When LaFClI (R3m) is calculated with rVV10, the lattice parameter a is 4.264 Å, the unit cell dimension c is 21.14 Å, the theoretical density is 4.793 g/cc and the mean nearest-neighbour distance is 2.823 Å.